DFT results

formula; space group; system; method; remark; result
MgCdZnO3; #44; Sb-on-Cd substitution (Sb_Cd), 1 of 5 replaced; SevenNet-l3i5 (machine-learned potential); doubtful; substitution energy 0.7 eV
BaLaGaO4 (100) surface; #107; 7.9 Å thick; PBE0@PBE; -; theoretical E_g 4.3 eV